Calculated properties

With HSE06, we obtain for the (10-1) surface of strontium carbide-II (top layer C, then Sr, from the bulk band edges) an ionization energy of 5.88 eV. With r2SCAN, we obtain for zirconium dissolved at low concentration in hafnium aluminum carbide (HfAl4C4) in P-3m1, trigonal (remark: it replaces Hf; with a chemical potential of -2.23 eV for the replaced atom) a heat of solution from its element of -2.10 eV. With r2SCAN with HSE06 band edges, we obtain for Ga_Ti in rubidium titanyl phosphate (RbTiO(PO4)) in Pna21, orthorhombic (4a position with (x, y, z) = (0.25, 0.76, 0.82)) a transition level above valence band (+1/0) of 0.91 eV, a transition level below conduction band (+1/0) of 3.88 eV, a transition level above valence band (0/-1) of 1.30 eV and a transition level below conduction band (0/-1) of 3.49 eV. With r2SCAN+U, we obtain for the (10-14) surface of rhombohedral lanthanum ferrite (top layer O, then LaFeO, from the bulk band edges) an electron affinity of 3.16 eV. With r2SCAN, we obtain for the (101) surface of Ag2AuSiS4 in I-42m, tetragonal (top layer S, then Ag) a work function of 6.40 eV. Calculations on the (001) surface of Sc2Mg2AgAu2Zn in P-4m2, tetragonal (top layer ScMg, then AuZn and, on the other side, top layer AgAu, then ScMg) with r2SCAN yield a mean surface energy of 1.37 J/m² and a mean tensile surface stress averaged over directions of 1.4 N/m. With HSE06, we obtain for the Cl_O–Zr_Al complex in α-aluminum oxide in R-3c, rhombohedral (remark: Cl_O–Zr_Al(-2) has rearranged away from the named sites; the host may rearrange around Cl_O–Zr_Al(-2); another spin is within 0.1 eV) a net spin moment (charge -2) of 0 μB. Calculations on Vac_Ag in AgCuGa2Te2Se2 in C2, monoclinic with r2SCAN+rVV10 with HSE06 band edges yield a transition level above valence band (0/-1) of 0.04 eV and a transition level below conduction band (0/-1) of 1.15 eV. With r2SCAN with HSE06 band edges, we obtain for O_i in andalusite (Al2SiO5) an emission width at 300 K (hole capture at charge -2) of 0.82 eV. With r2SCAN with HSE06 band edges, we obtain for Sr vacancy in Sr3O(CO4) in I4/mcm (site 8h at 0.18 0.68 0) (remark: further charges may be stable) a transition level above valence band (+2/+1) of 0.79 eV, a transition level below conduction band (+2/+1) of 5.79 eV, a transition level above valence band (-1/-2) of 1.26 eV and a transition level below conduction band (-1/-2) of 5.32 eV. With r2SCAN, we obtain for the (103) surface of ytterbium iron germanide (YbFe2Ge2) in I4/mmm, tetragonal (top layer Fe, then Ge) a tensile surface stress averaged over directions of 0.7 N/m. With r2SCAN+rVV10, we obtain for the (100) surface of zirconium tetrachloride (ZrCl4) in P2/c, monoclinic (top layer Cl, then Cl and Zr, from the bulk band edges) an ionization energy of 8.25 eV.